When Ba4OF6 in P4_2/nmc is calculated with r2SCAN meta-GGA, the bulk modulus is 57 GPa. We ran r2SCAN meta-GGA on the (111) face of Ti7Ga2O6 in C2/m and found that its surface energy is 1.44 J/m².